Computed values

crystal & case & theory & remark & shortest adsorbate-to-substrate I–Ir bond distance [Å] & iodine–hydrogen bond length in the adsorbate [Å] \\
\hline
HI* on Cl-precovered Ir(111), 7.8 Cl nm⁻² & lateral cell area: 1.03 nm² & rev-vdW-DF2 & the layer rearranges into a higher form than its reference, and a lower one may exist; the search may have missed a lower arrangement of the layer & 2.72 & 1.66 \\